First-principles data

formula & symmetry & case & functional & calculated min. direct gap [eV] \\
\hline
Tl$_{2}$SiBrI$_{5}$ & I4mm & at the lattice parameters of Cs$_{2}$SiBrI$_{5}$ & B3LYP & 1.490 \\